We ran DFT-r2SCAN on interstitial vanadium diffusion in cubic ZnTe (zinc telluride) (F-43m, #216) (zinc-blende, doubly positive, unpaired electrons: 3) (remark: The search reached its limit of time before it had tried every likely hop, so a lower path is likelier than usual) and found that its 3D migration energy barrier E_m is 1.41 eV.
When Asᵢ diffusion in hexagonal MoS₂ (molybdenum sulfide) (P6₃/mmc, #194) (bulk 2H, singly positive, unpaired electrons: 2) is calculated with DFT-r2SCAN (remark: r2SCAN's barrier changed by -0.21 eV from the smaller supercell to the larger, so it may not be converged in the cell's size; If the spin changes on the way, to 0 unpaired electrons, the barrier in r2SCAN could be as low as 0.26 eV; If the spin changes on the way, to 0 unpaired electrons, the barrier in HSE06 could be as low as 0.18 eV), the E_mig within the (0 0 1) plane is 0.37 eV.